formula; case; theory; remark; result
OH-covered a-InGaZnO4 with 6.9 OH nm⁻²; "reaction O-H* + O-ZnEt* → (O)2Zn* + C2H6 (later ligand exchange; following O-H* + ZnEt2 → O-ZnEt* + C2H6; the grafted Zn is bonded to two O of the surface), surface cell area 1.16 nm²"; RPBE//r²SCAN+rVV10; "not checked against measurements; one patch of a glass that a learned potential made"; reaction energy (to the separated products, at the best site found) 0.34 eV
transfer of one H atom from adsorbed cyclo[C(CH2CH3)CH2CH2CH2CH2] to the surface, giving cyclo[C(CH2CH3)CH2CH2CH2CH]*, on the aluminum-terminated (100) facet of NiAl; -; r²SCAN+rVV10//rev-vdW-DF2; not checked against measurements; reaction energy (each species adsorbed separately) -0.60 eV
elementary step ZrHBr3(ads) + H(ads) → ZrBr3(ads) + H2(ads) on D023-ZrAl3(110) (Al termination); -; r²SCAN+rVV10//rev-vdW-DF2; this method puts whole depositions too far uphill; reaction energy (each species adsorbed separately) 1.19 eV
bond-breaking step that turns adsorbed CH2CH into adsorbed C2H2 plus hydrogen adatom on Si/Ti-terminated Ti5Si3(0001); -; rev-vdW-DF2; "not checked against measurements; the program warned about an electronic state"; reaction energy (each species adsorbed separately) -1.89 eV
the reaction AlH2(N(CH3)3)* → AlH2* + N(CH3)3* on Al-terminated Ni2Al3(10-11); -; RPBE//rev-vdW-DF2; this method puts whole depositions too far uphill; reaction energy (each species adsorbed separately) 0.09 eV
vitreous La2Hf2O7; reaction Hf-O + HF → Hf-F + H-O of one molecule with one Hf-O bond, single site picked for low TS energy, d(Hf–O) = 2.27 Å, attacked Hf coordination 6 O, leaving O coordination 2 Hf + 2 La, angles to the bond at that O = 90°, 97°, 171°; rev-vdW-DF2 on r²SCAN+rVV10 geometries; "the same calculation in r2SCAN+rVV10 missed its lab check on reaction energies; a learned potential made the glass; other bonds change too; the search is unsure in glasses with a metal; the molecule falls apart with no barrier; the attacked bond doesn't fully break"; reaction energy (from the free gas and the empty glass, negative if favourable) -1.29 eV
vitreous As2Se3; reaction Se-Se + HF → Se-F + H-Se of one molecule with one Se-Se bond, average of 3 typical bonds; r²SCAN+rVV10; "this method missed its lab check on reaction energies; a learned potential made the glass; many such bonds gave no path; at some sites the attacked bond doesn't fully break"; reaction energy (from the free gas and the empty glass, negative if favourable) 1.27 eV
the reaction CH2F2* → CHF2* + H* on Rh(100); -; rev-vdW-DF2; not checked against measurements; reaction energy (each species adsorbed separately) -0.31 eV
reaction H2* → 2 H* on Ni/Si-terminated NiSi(010) (axes b < a < c); -; r²SCAN+rVV10//rev-vdW-DF2; not checked against measurements; reaction energy (each species adsorbed separately) -1.01 eV
otherwise H-passivated Si(001)-2×1 surface; reaction SbCl3(g) → SbCl2* + Cl* (dissociative adsorption) at neighbouring atoms of two dimers in one row (bare Si and bare Si), surface cell area 2.36 nm²; RPBE//r²SCAN+rVV10; not checked against measurements; reaction energy (from the separated reactants to the product) -1.82 eV
otherwise H-terminated Si(110); reaction CH3* + H* → CH4(g) (recombinative desorption) at two top atoms that face each other across a trough (Si-CH3 and Ge-H), 1.25 nm² surface cell; HSE06-D3(BJ)//r²SCAN+rVV10; not checked against measurements; "reaction energy (to the separated products) 1.75 eV; reaction energy (to the adsorbed products, before desorption) 1.62 eV; desorption energy of the gaseous product 0.13 eV"
elementary step Ru(CH3CH(CH2)CH3)Cl3* → RuCl3* + CH3CH(CH2)CH3* over Al–Ru-terminated RuAl(110); -; optB88-vdW//rev-vdW-DF2; this method puts whole depositions too far uphill; reaction energy (each species adsorbed separately) 0.51 eV
β-Si3N4(0001) surface with 6.0 NH2 and 6.0 NH groups per nm²; "etch step (*N)2SiF2 + HF(g) + H2O(g) → (*N)SiF3 + *NH + H2O(g) (HF breaking the Si-N back bond, with H2O as the proton's relay; once the site has reacted with 1 HF; the site also has a dative bond to *NH2), surface unit cell of 1.50 nm²"; ωB97M-V//r²SCAN+rVV10; "not checked against measurements; other bonds change too"; reaction energy (from the separated reactants to the separated products, at the best site found) -1.59 eV
hydroxyl-terminated hexagonal La2O3(0001) with a surface OH density of 10.0 nm⁻²; "reaction O-H* + O-AlMe2* → (O)2AlMe* + CH4 (later ligand exchange; following O-H* + AlMe3 → O-AlMe2* + CH4; the grafted Al is bonded to one O and one OH of the surface), surface cell area 1.20 nm²"; HSE06-D3(BJ)//r²SCAN+rVV10; not checked against measurements; reaction energy (to the separated products, at the best site found) -0.36 eV
reaction Al(C2H5)2(dmap)* → Al(C2H5)(dmap)* + C2H5* on Al/Cu-terminated η2-CuAl(001) (axes b < c < a); dmap: 1-dimethylamino-2-propoxide; optB88-vdW//rev-vdW-DF2; this method puts whole depositions too far uphill; reaction energy (each species adsorbed separately) -0.32 eV
hydrogenated amorphous silicon, with 10% H (modelled as H12Si108); reaction Si-Si + H2S → Si-SH + H-Si of one molecule with one Si-Si bond, at one 2.41 Å bond picked as typical, with the attacked Si bonded to 4 Si, and the leaving Si to 4 Si at angles of 90°, 107° and 118° to the bond; r²SCAN on r²SCAN+rVV10 geometries; "the same calculation in r2SCAN+rVV10 missed its lab check on reaction energies; a learned potential made the glass; some cells of the glass have a lower form"; reaction energy (from the free gas and the empty glass, negative if favourable) 0.01 eV